Calculated properties

According to r2SCAN, from the elastic constants, Pt2TiO6 in C2/m has a compressional wave speed in the polycrystal of 5.44 km s⁻¹, a polycrystalline transverse sound velocity of 2.60 km s⁻¹ and an elastic Debye temperature of 367 K.
According to r2SCAN, from the elastic constants, calcite-type AlBO3 in R-3c has a compressional wave speed in the polycrystal of 10.94 km s⁻¹, a polycrystalline transverse sound velocity of 6.52 km s⁻¹ and an elastic Debye temperature of 1067 K.
According to r2SCAN+rVV10, from the elastic constants, MgSi2P2Cl2 in R-3m has a compressional wave speed in the polycrystal of 5.14 km s⁻¹, a polycrystalline transverse sound velocity of 3.04 km s⁻¹ and an elastic Debye temperature of 300 K.
At the r2SCAN, from the elastic constants level, Y2Si7O2 in R-3m shows a compressional wave speed in the polycrystal of 7.49 km s⁻¹, a polycrystalline transverse sound velocity of 4.40 km s⁻¹ and an elastic Debye temperature of 547 K.
According to r2SCAN, from the elastic constants, LiGaGe2N4 in I-42m has a compressional wave speed in the polycrystal of 7.64 km s⁻¹, a polycrystalline transverse sound velocity of 4.43 km s⁻¹ and an elastic Debye temperature of 650 K.
According to r2SCAN, from the elastic constants, ZrW2N4 in Cc has a compressional wave speed in the polycrystal of 6.51 km s⁻¹, a polycrystalline transverse sound velocity of 3.53 km s⁻¹ and an elastic Debye temperature of 510 K.
At the r2SCAN, from the elastic constants level, Lu2Si2O7 in C2/m shows a compressional wave speed in the polycrystal of 6.38 km s⁻¹, a polycrystalline transverse sound velocity of 3.36 km s⁻¹ and an elastic Debye temperature of 473 K.
According to r2SCAN, from the elastic constants, ZnInAl3As4Se in R3m has a compressional wave speed in the polycrystal of 5.18 km s⁻¹, a polycrystalline transverse sound velocity of 2.91 km s⁻¹ and an elastic Debye temperature of 332 K.